Simulation summary

| formula | space group | system | functional | work function φ [eV] |
|---|---|---|---|---|
| HfSn | #198 | (210) slab | DFT-PBEsol | 4.2 |